Compound & Functional & Remark & Static dielectric constant ε$_0$ \\
\hline
amorphous Si76La24 oxynitride with 18% N & DFT-r2SCAN & a learned potential made the glass & 9.42 \\